Task: estimate the RPBE result for diffusion of the Si self-interstitial along the coincidence interface of tetragonal WSi2(110) with Ti-terminated TiN(111) (periodic interface cell with 4:9 surface cells, 0.2° between the lattices, TiN strain 1.2% × 0.4%) (remark: the same calculation in r2SCAN missed its lab check; an idealized interface).
Answer: defect segregation energy, E_seg, from the WSi₂ bulk to the boundary (negative for attraction) -2.48 eV

Task: estimate the PBEsol result for diffusion of the pair of substitutional Cu and a vacancy on Si sites along the (103)[010] symmetric tilt grain boundary in C11b WSi2 (remark: not checked against measurements).
Answer: defect segregation energy, E_seg, from the WSi₂ bulk to the boundary (negative for attraction) -2.24 eV